Computed values

Sc$_{6}$Ni$_{5}$Cu (No. 65)
functional: DFT-r2SCAN
volume-specific absorption cross-section σ$_{abs}$/V of a small sphere in H₂O (400–700 nm): 22 μm²/μm³
volume-specific absorption cross-section σ$_{abs}$/V of a small sphere in H₂O (700–1350 nm): 9.4 μm²/μm³